First-principles data

compound, symmetry, functional, bulk modulus [GPa]
Co3Al2Fe, No. 164, EAM (force field), 162
ordered Ta0.25Nb0.75O2, No. 65, MACE-MPA-0 (machine-learned potential), 239